{"formula": "MgSnF4", "sg": "Cmc21", "xc": "hybrid DFT (HSE06)", "theoretical minimum direct energy gap [eV]": 5.84, "theoretical band gap with SOC [eV]": 5.59, "theoretical spin-orbit-corrected direct band-gap energy [eV]": 5.81}
{"formula": "RbCaBi", "sg": "P4/nmm", "xc": "hybrid DFT (HSE06)", "theoretical minimum direct energy gap [eV]": 1.63, "theoretical band gap with SOC [eV]": 1.13, "theoretical spin-orbit-corrected direct band-gap energy [eV]": 1.18}
{"formula": "Cs2MnSe3", "sg": "Cmcm", "xc": "hybrid DFT (HSE06)", "theoretical minimum direct energy gap [eV]": 0.09}
{"formula": "Na2BaP2O7", "sg": "R32", "xc": "hybrid DFT (HSE06)", "theoretical minimum direct energy gap [eV]": 5.95, "theoretical band gap with SOC [eV]": 5.79}